DFT results

GaAs in F-43m, Mn on Ga's site at the perfect screw dislocation, Burgers vector 1/2⟨110⟩, line along ⟨110⟩, core structure: glide set, reconstructed with a double period, one defect per 16.0 Å of line; r2SCAN (remark: not checked against measurements); 0/-1 charge-state transition energy at the dislocation core, referenced to the bulk valence band edge: 0.32 eV; bulk defect level (0/-1) above E_v: 0.11 eV